We ran GGA-PBEsol on the Ta$_{2}$WSi$_{6}$(001) surface (C222) (film thickness 13.1 Å) and found that its WF is 4.07 eV. When the (110) surface of NbMn2Al (Fm-3m) (8.5 Å film) is calculated with GGA-PBE, the mean nearest-neighbour (NN) spacing is 2.564 Å, the film thickness (nucleus to nucleus) is 6.495 Å and the minimum interatomic distance is 2.541 Å. When Sr replacing Ca in perovskite CaNiH$_{3}$ (site fraction 1/8) is calculated with GGA-PBEsol, the energy of substitution is 0.44 eV. When Ge replacing Al in ordered In$_{0.5}$Ga$_{0.25}$Al$_{0.25}$P (P3m1) (site fraction 1/4) is calculated with GGA-PBE, the energy of substitution is 1.64 eV.